Computed values

Calculations on the aqueous reaction H2O + Al(OH)2(NHAl(OH)2(H2O))(H2O) → Al(OH)2(NH2)(H2O) + Al(OH)3(H2O) (undissociated molecules at 1 mol/L in pure water, no explicit solvent) with ωB97M-V/SMD//B3LYP-D4 (remark: checked against only a few measurements) yield a Gibbs energy of reaction at 25 °C of -35.7 kJ/mol and an electronic energy of reaction of -10.9 kJ/mol.
With ωB97M-V/SMD//B3LYP-D4, we obtain for the process H₂O₂ + GeH(SiH₃)₃ → H₂O + GeH(SiH₃)₂(OSiH₃) in the aqueous phase (undissociated molecules at 1 mol/L in pure water, no explicit solvent) (remark: checked against only a few measurements) a Gibbs energy of reaction at 25 °C of -410.6 kJ/mol and an electronic energy of reaction of -423.3 kJ/mol.
Calculations on the aqueous reaction H2O2 + SiBr(SiH3)3 → HBr + Si(OOH)(SiH3)3 (undissociated molecules at 1 mol/L in pure water, no explicit solvent) with LC-ωPBE-D3(BJ)/SMD//B3LYP-D4 (remark: checked against only a few measurements) yield a Gibbs energy of reaction at 25 °C of 46.0 kJ/mol.
Calculations on the process H₂O + Ge(SiH₃)₃(OSiH₃) → Ge(OH)(SiH₃)₂(OSiH₃) + SiH₄ in the aqueous phase (undissociated molecules at 1 mol/L in pure water, no explicit solvent) with LC-ωPBE-D3(BJ)/SMD//B3LYP-D4 (remark: checked against only a few measurements) yield a Gibbs energy of reaction at 25 °C of -13.6 kJ/mol.
With ωB97M-V/SMD//B3LYP-D4, we obtain for the process HF + Ti(OH)₃(NH₂) → NH₃ + TiF(OH)₃ in the aqueous phase (undissociated molecules at 1 mol/L in pure water, no explicit solvent) (remark: checked against only a few measurements; the continuum hydrates HF too weakly) a Gibbs energy of reaction at 25 °C of -63.4 kJ/mol and an electronic energy of reaction of -48.6 kJ/mol.
With ωB97M-V/C-PCM//B3LYP-D4, we obtain for the process SiF(OSiH₃)₃ + H₂O₂ → SiF(OOH)(OSiH₃)₂ + SiH₃(OH) in the aqueous phase (undissociated molecules at 1 mol/L in pure water, no explicit solvent) (remark: checked against only a few measurements) a Gibbs energy of reaction at 25 °C of 35.1 kJ/mol.
With PBE0-D3(BJ)/SMD//B3LYP-D4, we obtain for the process SiH(NH₂)₃ + H₂O₂ → Si(OH)(NH₂)₃ + H₂O in the aqueous phase (undissociated molecules at 1 mol/L in pure water, no explicit solvent) (remark: checked against only a few measurements) a Gibbs energy of reaction at 25 °C of -439.7 kJ/mol.
With ωB97M-V/SMD//B3LYP-D4, we obtain for the process HCl + Si(OH)₂(SiH₃)₂ → SiCl(OH)₂(SiH₃) + SiH₄ in the aqueous phase (undissociated molecules at 1 mol/L in pure water, no explicit solvent) (remark: checked against only a few measurements) a Gibbs energy of reaction at 25 °C of -124.2 kJ/mol and an electronic energy of reaction of -121.1 kJ/mol.